Calculated properties

At the r2SCAN+rVV10 level, HfTa₂Mn₃(110) (space group P4/mmm, no. 123) (4.3 Å film) shows a work function φ of 4.54 eV.